FeLi₂O₄Rh in Imma, gap: HSE06, wavelength: 193, thickness: 500; r2SCAN+U with independent particles and HSE06's gap, where absorption reaches 1 per μm; photon energy at which absorption reaches 1 per μm 2.36 eV
Al₂O₅Ti in Cc; HSE06 hybrid DFT; theoretical least direct gap 5.14 eV; density 4.06 g/cm³; energy above competing phases 28 meV/atom [lab value: Al2O5Ti (orthorhombic, Cmcm): density = 3.62 g/cm³]